Q: What does HSE06 give for Si migration along the Si⁰–Si¹⁺–O pathway at the Si(001)/SiO2 interface under -3.0% strain (model A, entry 18, Si–Si distance 2.35 Å, Si–O–Si angle 139°)?
A: The energy change in the hop is -0.470 eV.